Simulation summary

BiSbSe2Te, Va_Se^{0} (next to 1 Bi and 2 Sb) in a sheet, 20-atom cell, from the pure elements | PET-OMAD-S (machine-learned potential) | defect formation enthalpy ΔHf: 1.24 eV
calcium lead fluoride (Ca3PbF8) (space group P4/mmm), F_i^{0}, 24-atom cell, from the pure elements | SevenNet-l3i5 (machine-learned potential) | defect formation enthalpy ΔHf: -0.81 eV